* junction between ZnO and Zn0.875Mg0.125O grown on GaN(10−10): HSE06 with spin–orbit coupling barrier height for electrons going from ZnO to Zn0.875Mg0.125O 0.166 eV, calculated band gap of ZnO 2.475 eV, calculated band gap of Zn0.875Mg0.125O 2.742 eV